DFT results

1. V_O–2H complex near the interface of SiO2 on the polar GaN faces, amorphous SiO2 on GaN(0001) (Ga face), interface no. 1, 2.5 Å from the interface into the SiO2: HISS (remark: one site in one model; shallow levels aren't counted; the passivant doesn't stay bonded at the defect; the defect moves or rebonds away from this site) equilibrium trap charge state with the Fermi level at Ev of GaN 4 e, favored charge state under n-type-limit conditions, EF = EC of GaN 0.00 e